H2O adsorbed on Si(100)-(2×1), with one Cl on each dimer atom, coverage 0.85 per nm², intact; r2SCAN+rVV10 (remark: not checked against measurements); adsorption energy E_ads (negative = exothermic) -0.39 eV
Si2H6 on the siloxane-terminated α-quartz SiO2(0001) surface, associative (non-dissociative) adsorption at 0.70 nm⁻²; rev-vdW-DF2//r2SCAN+rVV10 (remark: not checked against measurements); adsorption energy E_ads (negative = exothermic) -0.23 eV
adsorbed WCl6 on hydroxylated alpha-Al2O3(0001), 15.3 bridging OH/nm², associative (non-dissociative) adsorption at 0.73 nm⁻²; RPBE-D3//r2SCAN+rVV10 (remark: not checked against measurements; the gap nearly closes, so it's sensitive to the cell and method); adsorption energy E_ads (negative = exothermic) -0.63 eV